Computed values

crystal  symmetry  system  theory  remark  result
LiAg₃O₂  R3̄m, rhombohedral  -  MACE-MPA-0 (machine-learned potential)  -  elastic stiffness c44 8.88 GPa
W₂Mo  P3̄m1, trigonal  (101̄0) surface plane, 3.8 Å thick layer  LDA  -  work function 4.5 eV
barium aluminum tantalate  P4/mmm, tetragonal  neutral tantalum vacancy (VTa), calculated in a cell of 40 atoms  revPBE  -  total spin magnetic moment of the cell 5 μ_B; largest local spin magnetic moment μ_spin 0.583 μ_B
praseodymium  P6₃/mmc, hexagonal  (0001) surface plane, 8.3 Å thick layer  PBEsol  doubtful  average nearest-neighbor distance ⟨dNN⟩ 3.114 Å; separation of the film's two opposite outermost atomic planes 5.387 Å; min. internuclear distance 3.114 Å